Relaxed structures from a DFT study of Cd on Ga's site at the As core of the 90° Shockley partial in GaAs (F-43m)

They can include metastable forms and reference structures, such as a clean host or a free molecule. Learned potentials proposed many of the starting structures, and made any amorphous part.

The defect in the dipole's cell (As288CdGa287, charge +1), relaxed in r2SCAN:
576
Lattice="19.6274 -19.6999 0.0151 21.968 19.6999 -0.0305 0 0 16.0337" pbc="T T T"
Ga 22.721 -15.986 0.009
As 15.675 -13.533 0.009
As 22.622 -13.533 0.006
Ga 17.994 -12.712 0.009
As 17.963 -10.253 0.007
As 10.989 -10.237 0.02
Ga 20.281 -9.439 0.005
As 20.312 -6.985 0.005
As 27.202 -6.986 0.001
Ga 22.628 -6.167 0.002
Ga 29.504 -6.185 0.018
Ga 8.599 -6.125 0.015
Ga 15.702 -6.144 0.001
As 8.507 -3.661 0.016
As 15.823 -3.687 -0.001
As 22.733 -3.719 0
As 29.547 -3.733 0.01
Ga 3.813 -2.869 0.009
Ga 18.184 -2.874 0.003
Ga 25.037 -2.877 -0.006
As 18.515 -0.429 0.001
Ga 1.112 0.425 0.008
As 35.439 2.825 0.002
As 21.15 2.868 -0.004
As 14.355 2.997 -0.005
Ga 16.648 3.75 -0.003
Ga 23.492 3.701 -0.006
Ga 37.748 3.71 -0.015
As 30.625 6.145 0.029
As 16.714 6.183 0.005
As 23.59 6.161 -0.003
Ga 19.012 6.989 -0.003
Ga 25.92 6.983 0.001
Ga 32.949 6.978 -0.002
As 12.136 9.409 -0.011
As 19.028 9.436 0.002
As 25.948 9.446 -0.003
Ga 14.433 10.205 0.027
Ga 21.326 10.264 -0.007
Ga 28.275 10.26 0.008
As 21.284 12.721 -0.012
As 28.249 12.729 -0.008
Ga 16.688 13.463 -0.011
Ga 23.585 13.545 -0.015
As 23.476 16.003 -0.025
Ga 18.848 16.798 -0.023
As 3.464 -0.414 0.061
Ga 7.896 0.426 0.068
Ga 30.585 3.668 0.085
As 14.405 12.642 0.068
Ga 31.858 -3.014 0.209
Ga 13.897 0.616 0.245
As 32.417 -0.624 0.715
Ga 11.624 0.617 1.331
As 34.718 -0.62 1.731
Ga 12.175 -6.062 1.947
As 12.233 -3.575 1.862
Ga 24.294 0.409 1.924
As 10.966 2.934 1.903
Ga 8.702 7.016 1.95
As 16.982 -16.816 2.006
Ga 19.284 -15.98 2.011
As 19.168 -13.53 2.01
As 26.043 -13.5 1.99
Ga 14.466 -12.749 2.015
Ga 21.471 -12.709 2.008
As 14.465 -10.264 2.009
As 21.438 -10.257 2.006
As 28.307 -10.256 1.991
Ga 30.617 -9.504 2.001
Ga 9.817 -9.393 2.029
Ga 16.797 -9.438 2.014
Ga 23.74 -9.429 2.008
As 30.604 -7.081 2.006
As 16.837 -6.969 2.019
As 23.769 -6.981 2.005
As 9.828 -6.899 2.016
Ga 19.173 -6.157 2.013
Ga 26.075 -6.164 2.003
As 5.024 -3.671 2.022
As 19.295 -3.697 2.019
As 26.166 -3.715 1.992
Ga 35.098 -3.038 2.003
Ga 21.634 -2.863 2.004
Ga 28.479 -2.926 2.038
Ga 14.67 -2.826 1.983
As 28.8 -0.505 2.001
As 21.935 -0.414 1.998
Ga 17.482 0.425 2.023
Ga 39.28 0.434 1.965
As 4.236 2.877 1.998
As 17.719 2.874 2.003
As 24.653 2.863 1.983
Ga 34.135 3.566 2.006
Ga 20.032 3.699 2
Ga 27.029 3.706 1.989
Ga 6.488 3.765 1.962
Ga 13.215 3.82 1.976
As 34.1 6.072 1.992
As 13.272 6.235 2.004
As 20.134 6.154 2.001
As 27.082 6.172 2.016
Ga 15.58 6.982 2.01
Ga 22.446 6.985 2
Ga 29.437 6.951 2.039
As 15.584 9.416 2.024
As 22.476 9.445 1.999
As 29.463 9.439 2.014
Ga 17.876 10.239 2.006
Ga 24.789 10.275 2
As 17.835 12.686 2.004
As 24.761 12.737 1.993
Ga 20.12 13.523 1.993
Ga 27.079 13.565 1.998
As 20.008 15.978 1.98
Ga 22.287 16.817 1.977
As 21.974 19.275 1.977
Ga 32.888 -6.299 2.113
Ga 7.343 -2.806 2.059
As 15.177 -0.407 2.064
Ga 4.637 0.434 2.057
As 31.699 2.761 2.128
As 32.846 -3.869 2.234
As 7.026 -0.35 2.198
Ga 31.014 0.373 2.468
As 11.758 -0.369 3.669
Ga 11.169 -2.768 3.918
As 38.081 -0.429 3.906
Ga 27.659 0.378 3.908
Ga 35.69 0.413 3.865
Ga 9.857 3.811 3.934
As 9.846 6.237 3.947
As 20.438 -16.82 4.014
Ga 22.725 -15.984 4.016
As 15.675 -13.543 4.013
As 22.615 -13.538 4.013
Ga 17.995 -12.717 4.013
Ga 24.905 -12.715 4.008
As 10.98 -10.266 4.025
As 17.97 -10.259 4.013
As 24.864 -10.274 4.009
Ga 27.159 -9.476 4
Ga 13.301 -9.396 4.005
Ga 20.288 -9.439 4.011
As 20.327 -6.983 4.011
As 27.158 -7.048 4.006
As 13.321 -6.905 3.985
Ga 29.472 -6.35 4.021
Ga 22.641 -6.152 4.006
Ga 15.677 -6.118 4.02
Ga 8.671 -6.016 4.026
As 29.461 -3.945 4.013
As 36.238 -3.769 4.024
As 22.758 -3.699 4.004
As 15.77 -3.649 4.031
As 8.692 -3.504 4.028
Ga 3.788 -2.881 4.015
Ga 18.152 -2.857 4.019
Ga 25.077 -2.873 3.993
As 3.454 -0.424 4.016
As 25.339 -0.421 3.97
Ga 1.129 0.429 3.992
Ga 20.846 0.423 4.022
As 28.146 2.82 4.018
As 14.294 2.879 3.964
As 21.158 2.871 4.003
As 35.414 2.856 3.989
As 7.572 2.994 3.987
Ga 16.593 3.691 4.003
Ga 23.502 3.698 3.983
Ga 37.749 3.699 3.974
As 16.688 6.141 4.012
As 23.6 6.164 4
Ga 32.936 6.937 4.004
Ga 12.14 7.019 4.005
Ga 18.991 6.962 4.004
Ga 25.925 7.008 4.008
As 12.131 9.442 4.008
As 19.017 9.414 4.005
As 25.966 9.474 4.006
Ga 14.442 10.193 4.035
Ga 21.315 10.25 4.003
Ga 28.3 10.301 4.01
As 21.275 12.707 3.997
As 28.305 12.787 3.998
Ga 16.69 13.481 4.015
Ga 23.575 13.534 3.994
As 23.459 15.99 3.983
Ga 18.851 16.818 3.975
As 18.491 -0.411 4.071
Ga 14.06 0.417 4.058
Ga 30.564 3.6 4.124
As 30.595 6.093 4.069
As 14.425 12.62 4.073
Ga 31.661 -3.048 4.246
Ga 8.053 0.61 4.262
As 31.162 -0.645 4.796
Ga 10.319 0.611 5.349
As 28.857 -0.627 5.78
As 34.787 -0.483 5.918
Ga 39.249 0.423 5.921
As 10.945 2.928 5.915
As 16.959 -16.823 6.012
Ga 19.268 -15.991 6.017
As 19.159 -13.538 6.02
As 26.043 -13.5 6.025
Ga 14.504 -12.706 6.017
Ga 21.465 -12.718 6.019
As 21.431 -10.264 6.018
As 28.31 -10.259 6.004
As 14.483 -10.237 6.006
Ga 30.616 -9.493 6.034
Ga 9.815 -9.404 6.028
Ga 16.813 -9.426 6.015
Ga 23.733 -9.439 6.011
As 30.611 -7.069 6.044
As 16.852 -6.965 6.01
As 23.756 -6.992 6.014
As 9.826 -6.909 6.027
Ga 19.187 -6.153 6.013
Ga 26.063 -6.2 6.012
Ga 12.171 -6.066 6.008
As 26.127 -3.756 6.011
As 5.001 -3.697 6.013
As 19.311 -3.696 6.01
As 12.223 -3.573 6.005
Ga 28.43 -3.031 5.989
Ga 21.651 -2.864 6.009
Ga 35.082 -2.946 6.012
Ga 7.313 -2.829 6.013
As 21.97 -0.417 6.015
Ga 4.483 0.437 6.041
Ga 24.302 0.434 5.993
As 4.232 2.888 6.007
As 17.701 2.866 6.012
As 24.621 2.88 6.006
Ga 13.237 3.724 5.973
Ga 20.024 3.69 6.004
Ga 26.983 3.695 5.993
Ga 34.231 3.684 6.034
Ga 6.497 3.765 6.018
As 20.127 6.149 6.01
As 34.153 6.148 6.008
As 13.261 6.166 5.992
As 27.075 6.161 6.011
Ga 8.708 7.008 5.968
Ga 15.562 6.96 6.016
Ga 22.442 6.975 6.003
Ga 29.42 6.967 6.044
As 15.58 9.398 6.034
As 22.472 9.436 6.006
As 29.455 9.447 6.02
Ga 17.874 10.22 6.009
Ga 24.784 10.264 6.008
As 17.843 12.665 6.005
As 24.751 12.725 6
Ga 20.12 13.529 5.998
Ga 27.069 13.544 5.996
As 20.009 15.987 5.983
Ga 22.289 16.827 5.985
As 21.979 19.287 5.959
Ga 32.904 -6.299 6.089
Ga 14.634 -2.797 6.058
As 6.778 -0.41 6.097
Ga 17.326 0.425 6.071
As 31.909 2.816 6.147
As 32.874 -3.868 6.164
As 14.927 -0.345 6.196
Ga 32.558 0.433 6.465
As 10.189 -0.399 7.675
Ga 10.825 -2.797 7.919
As 25.502 -0.418 7.939
Ga 27.907 0.416 7.887
Ga 35.935 0.387 7.878
Ga 9.871 3.779 7.932
As 20.433 -16.821 8.022
Ga 22.722 -15.986 8.025
As 15.678 -13.532 8.025
As 22.622 -13.534 8.023
Ga 17.997 -12.708 8.026
Ga 24.904 -12.673 8.017
As 10.979 -10.257 8.037
As 17.968 -10.249 8.024
As 24.879 -10.234 8.017
Ga 13.311 -9.423 8.014
Ga 20.288 -9.431 8.022
Ga 27.184 -9.435 8.008
As 20.325 -6.973 8.023
As 27.203 -6.991 8.018
As 13.352 -6.946 7.992
Ga 29.511 -6.209 8.036
Ga 8.597 -6.128 8.031
Ga 15.701 -6.147 8.018
Ga 22.644 -6.149 8.02
As 29.566 -3.755 8.029
As 36.236 -3.799 7.997
As 8.506 -3.663 8.033
As 15.824 -3.688 8.016
As 22.764 -3.689 8.018
Ga 3.812 -2.868 8.026
Ga 18.186 -2.873 8.02
Ga 25.089 -2.86 8.012
As 18.522 -0.427 8.019
As 38.234 -0.438 7.961
Ga 1.111 0.425 8.025
Ga 20.854 0.423 8.005
As 35.445 2.822 8.017
As 7.624 2.891 8.001
As 21.146 2.871 8.013
As 28.183 2.858 7.982
As 14.354 2.998 8.012
Ga 23.483 3.705 8.011
Ga 37.753 3.71 8.002
Ga 16.647 3.752 8.013
As 30.599 6.104 8.043
As 9.841 6.207 7.967
As 16.712 6.184 8.022
As 23.586 6.162 8.014
Ga 12.143 6.974 7.996
Ga 19.009 6.991 8.014
Ga 25.918 6.973 8.018
Ga 32.936 6.951 8.014
As 12.14 9.399 8.005
As 19.025 9.438 8.018
As 25.947 9.439 8.014
Ga 14.437 10.196 8.04
Ga 21.323 10.264 8.009
Ga 28.274 10.256 8.025
As 21.282 12.721 8.005
As 28.247 12.725 8.009
Ga 16.693 13.46 8.004
Ga 23.582 13.55 8.002
As 23.474 16.006 7.991
Ga 18.854 16.797 7.991
As 3.463 -0.414 8.078
Ga 7.895 0.426 8.085
Ga 30.586 3.616 8.094
As 14.413 12.631 8.078
Ga 31.877 -3.028 8.221
Ga 13.893 0.617 8.26
As 32.448 -0.639 8.726
Ga 11.619 0.617 9.351
As 34.734 -0.626 9.756
As 12.232 -3.578 9.878
As 28.795 -0.478 9.939
As 10.965 2.934 9.92
As 16.983 -16.815 10.024
Ga 19.285 -15.98 10.029
As 19.169 -13.53 10.027
As 26.043 -13.502 10.007
Ga 14.466 -12.748 10.031
Ga 21.472 -12.708 10.025
As 14.465 -10.264 10.025
As 21.44 -10.255 10.023
As 28.308 -10.259 10.008
Ga 30.621 -9.519 10.017
Ga 9.815 -9.4 10.045
Ga 16.799 -9.436 10.031
Ga 23.742 -9.427 10.024
As 30.614 -7.098 10.019
As 16.84 -6.967 10.035
As 23.772 -6.977 10.023
As 9.826 -6.905 10.031
Ga 19.178 -6.154 10.029
Ga 26.079 -6.169 10.02
Ga 12.173 -6.066 9.963
As 5.023 -3.671 10.039
As 19.304 -3.693 10.034
As 26.17 -3.714 10.018
Ga 35.116 -3.045 10.018
Ga 21.645 -2.859 10.022
Ga 28.481 -2.936 10.029
Ga 14.668 -2.827 9.998
As 21.97 -0.411 10.003
Ga 17.477 0.427 10.034
Ga 24.339 0.423 9.963
Ga 39.279 0.434 9.982
As 4.236 2.877 10.015
As 17.718 2.876 10.02
As 24.641 2.872 10.007
Ga 34.148 3.567 10.021
Ga 20.03 3.703 10.019
Ga 27.019 3.663 10.024
Ga 6.487 3.764 9.979
Ga 13.215 3.819 9.995
As 27.087 6.138 10.017
As 34.099 6.07 10.01
As 13.272 6.234 10.024
As 20.131 6.157 10.018
Ga 8.702 7.014 9.967
Ga 15.58 6.982 10.029
Ga 22.442 6.985 10.019
As 15.584 9.415 10.043
As 22.474 9.446 10.016
As 29.461 9.428 10.029
Ga 17.875 10.238 10.024
Ga 24.786 10.278 10.011
As 17.835 12.686 10.022
As 24.759 12.739 10.007
Ga 20.12 13.523 10.011
Ga 27.078 13.565 10.014
As 20.008 15.978 9.998
Ga 22.287 16.818 9.994
As 21.973 19.275 9.994
Ga 32.899 -6.32 10.122
Ga 7.342 -2.806 10.076
As 15.172 -0.407 10.078
Ga 4.636 0.434 10.074
As 31.705 2.773 10.146
Ga 29.435 6.937 10.057
As 32.872 -3.895 10.234
As 7.026 -0.35 10.215
Ga 31.045 0.391 10.429
As 11.759 -0.37 11.687
Ga 11.169 -2.769 11.934
As 38.084 -0.43 11.926
Ga 27.678 0.369 11.919
Ga 35.695 0.412 11.894
As 20.438 -16.82 12.032
Ga 22.725 -15.984 12.033
As 15.675 -13.543 12.029
As 22.616 -13.538 12.03
Ga 17.996 -12.717 12.029
Ga 24.906 -12.714 12.025
As 10.98 -10.268 12.042
As 17.971 -10.259 12.029
As 24.865 -10.272 12.025
Ga 27.16 -9.474 12.016
Ga 13.301 -9.397 12.022
Ga 20.289 -9.438 12.028
As 20.328 -6.982 12.027
As 27.161 -7.045 12.023
As 13.321 -6.905 12.001
Ga 29.477 -6.35 12.02
Ga 22.643 -6.151 12.026
Ga 15.677 -6.118 12.036
Ga 8.671 -6.017 12.041
As 29.478 -3.945 12.002
As 36.24 -3.771 12.047
As 22.762 -3.697 12.023
As 15.77 -3.649 12.045
As 8.692 -3.505 12.044
Ga 3.787 -2.882 12.033
Ga 18.152 -2.857 12.031
Ga 25.082 -2.872 12.024
As 3.454 -0.424 12.033
As 25.354 -0.422 12.007
Ga 1.128 0.429 12.01
Ga 20.845 0.424 12.022
As 14.294 2.88 11.982
As 21.158 2.872 12.019
As 35.414 2.855 12.008
As 7.572 2.994 12.004
Ga 16.593 3.692 12.021
Ga 23.503 3.697 12.024
Ga 37.749 3.699 11.991
Ga 9.856 3.812 11.952
As 16.687 6.142 12.031
As 9.846 6.237 11.966
As 23.6 6.163 12.017
Ga 32.935 6.936 12.024
Ga 12.14 7.019 12.024
Ga 18.99 6.963 12.024
Ga 25.924 7.008 12.008
As 12.131 9.441 12.029
As 19.016 9.414 12.024
As 25.966 9.475 12.009
Ga 21.314 10.25 12.021
Ga 28.301 10.299 12.023
As 21.274 12.707 12.015
As 28.305 12.786 12.012
Ga 16.69 13.479 12.034
Ga 23.575 13.534 12.011
As 23.457 15.99 12.001
Ga 18.852 16.817 11.995
As 18.49 -0.41 12.075
Ga 14.061 0.418 12.075
As 28.144 2.816 12.051
Ga 30.558 3.598 12.148
As 30.594 6.091 12.088
Ga 14.443 10.192 12.056
As 14.425 12.618 12.094
Ga 31.692 -3.072 12.228
Ga 8.053 0.61 12.279
As 31.217 -0.669 12.703
Ga 10.319 0.611 13.366
As 28.972 -0.643 13.697
As 34.787 -0.481 13.944
Ga 39.249 0.423 13.941
As 10.945 2.928 13.932
As 16.958 -16.823 14.031
Ga 19.267 -15.991 14.034
As 19.158 -13.538 14.037
As 26.043 -13.499 14.042
Ga 14.502 -12.707 14.033
Ga 21.465 -12.717 14.036
As 21.432 -10.264 14.035
As 28.309 -10.256 14.022
As 14.482 -10.237 14.023
Ga 9.818 -9.397 14.044
Ga 16.812 -9.428 14.03
Ga 23.734 -9.436 14.027
As 16.849 -6.967 14.026
As 23.761 -6.99 14.031
As 9.828 -6.904 14.043
Ga 19.182 -6.156 14.028
Ga 26.068 -6.186 14.028
Ga 12.172 -6.063 14.024
As 5.002 -3.698 14.029
As 19.303 -3.7 14.024
As 26.14 -3.744 14.035
As 12.224 -3.57 14.021
Ga 28.449 -3.008 13.969
Ga 21.64 -2.868 14.025
Ga 35.076 -2.946 14.033
Ga 7.313 -2.829 14.03
As 21.939 -0.42 14.015
Ga 24.267 0.419 14.029
As 4.232 2.888 14.024
As 17.701 2.865 14.029
As 24.637 2.871 14.031
Ga 13.237 3.725 13.991
Ga 20.026 3.688 14.023
Ga 26.997 3.737 14.03
Ga 6.497 3.766 14.035
As 20.13 6.147 14.026
As 34.152 6.148 14.027
As 13.261 6.167 14.012
As 27.071 6.195 14.012
Ga 8.707 7.011 13.986
Ga 15.561 6.962 14.036
Ga 22.445 6.975 14.022
As 22.473 9.436 14.022
As 29.458 9.456 14.035
Ga 17.874 10.22 14.028
Ga 24.787 10.261 14.02
As 17.842 12.666 14.026
As 24.753 12.722 14.014
Ga 20.119 13.529 14.017
Ga 27.07 13.543 14.011
As 20.007 15.987 14.004
Ga 22.288 16.826 14.004
As 21.979 19.286 13.977
Ga 30.612 -9.481 14.05
As 30.605 -7.056 14.059
Ga 32.9 -6.291 14.108
Ga 14.636 -2.796 14.073
As 6.778 -0.409 14.114
Ga 4.483 0.436 14.057
Ga 17.328 0.425 14.084
Ga 34.22 3.68 14.05
Ga 29.423 6.977 14.063
As 15.578 9.401 14.056
As 32.866 -3.861 14.185
As 14.93 -0.345 14.212
As 31.896 2.819 14.168
Ga 32.542 0.428 14.449
As 10.189 -0.398 15.69
Cd 27.866 0.457 15.846
Ga 10.826 -2.795 15.936
Ga 35.932 0.392 15.898
Ga 9.871 3.78 15.949
As 20.432 -16.821 16.039
Ga 24.903 -12.672 16.034
As 24.879 -10.232 16.034
Ga 13.317 -9.412 16.031
Ga 27.183 -9.429 16.025
As 13.355 -6.939 16.009
As 36.228 -3.796 16.019
As 25.387 -0.476 15.967
As 38.231 -0.437 15.98
Ga 20.845 0.421 16.019
As 7.624 2.892 16.017
As 28.215 3 16.006
As 9.84 6.209 15.984
Ga 12.141 6.982 16.014
